First-principles data

We ran r²SCAN on CaLaZn4 (space group Imm2) and found that its heat of formation is -0.4 eV per atom.
We ran r2SCAN+rVV10 on Mn3RhTe8 (space group R-3m) and found that its heat of formation is -0.4 eV per atom.
When Y3RhPt2InSn2 (space group Amm2) is calculated with r²SCAN, the heat of formation is -1.1 eV per atom.
We ran r²SCAN on RbAu (space group Pm-3m) and found that its heat of formation is -0.3 eV per atom.
When Ti8Cu3Zn (space group P4/mmm) is calculated with r²SCAN, the heat of formation is -0.1 eV per atom.
We ran r²SCAN on MoZn (space group I4/mmm) and found that its heat of formation is 0.0 eV per atom.
We ran r²SCAN on ZrRu3B2 (space group P6/mmm) and found that its heat of formation is -0.5 eV per atom.
When RbNpF6 (space group R-3) is calculated with r²SCAN, the heat of formation is -3.5 eV per atom.
When Gd2Ag2TeSe3 (space group Cm) is calculated with r2SCAN+rVV10, the heat of formation is -1.3 eV per atom.
We ran r²SCAN on Fr2SrNb2O7 (space group C2/m) and found that its heat of formation is -2.8 eV per atom.
We ran r²SCAN on Cu2FeSe4 (space group Imma) and found that its heat of formation is -0.2 eV per atom.
When ZrNiSi2 (space group Cmcm) is calculated with r²SCAN, the heat of formation is -0.8 eV per atom.
We ran r²SCAN on Na3CrH6 (space group R-3) and found that its heat of formation is -0.3 eV per atom.
We ran r2SCAN+rVV10 on Ca8AuBi5 (space group I-4) and found that its heat of formation is -1.0 eV per atom.
When Y2MgRuC (space group P4/mmm) is calculated with r²SCAN, the heat of formation is -0.4 eV per atom.
We ran r²SCAN on K2PaOsO6 (space group Fm-3m) and found that its heat of formation is -2.4 eV per atom.
When GdOsIrSi2 (space group I-4m2) is calculated with r²SCAN, the heat of formation is -1.0 eV per atom.
When Rh2CuZn (space group P4/mmm) is calculated with r²SCAN, the heat of formation is -0.2 eV per atom.
We ran r2SCAN+rVV10 on C10H7Br5O2 (space group Cc) and found that its heat of formation is -0.1 eV per atom.
We ran r2SCAN+U on TlMn(BO3)2 (space group P-1) and found that its heat of formation is -2.1 eV per atom.
We ran r2SCAN+U+rVV10 on K2NaMnCl6 (space group I4/m) and found that its heat of formation is -1.8 eV per atom.
When SrCu2Bi2 (space group P21/m) is calculated with r2SCAN+rVV10, the heat of formation is -0.3 eV per atom.
When CsTl2AgBr4 (space group Cmcm) is calculated with r2SCAN+rVV10, the heat of formation is -1.1 eV per atom.
We ran r2SCAN+rVV10 on TlTbS2 (space group R-3m) and found that its heat of formation is -1.7 eV per atom.
When MnNBr3 (space group C2/m) is calculated with r2SCAN+U+rVV10, the heat of formation is -0.7 eV per atom.
We ran r²SCAN on TiVCo (space group Cmcm) and found that its heat of formation is -0.2 eV per atom.
When Ba3Ga4Sn4 (space group Immm) is calculated with r²SCAN, the heat of formation is -0.6 eV per atom.
When Mg2Fe3As (space group R-3m) is calculated with r²SCAN, the heat of formation is -0.1 eV per atom.
We ran r²SCAN on CoNi12Sb3 (space group P4/mmm) and found that its heat of formation is -0.1 eV per atom.
We ran r2SCAN+rVV10 on NH4AuI3 (space group P-1) and found that its heat of formation is -0.3 eV per atom.
When Li3CuCl6 (space group Cmc21) is calculated with r²SCAN, the heat of formation is -1.4 eV per atom.
We ran r²SCAN on Ca2Pd2Al (space group Immm) and found that its heat of formation is -0.8 eV per atom.